ordered W₀.₅Mo₀.₅ (space group Cmmm, orthorhombic) (-4.5% (001) biaxial strain, out-of-plane dimension fixed) was studied in EAM (force field), where its strain energy Es equals 150.0 meV/atom and its average in-plane stress (tensile positive) equals -37.19 GPa.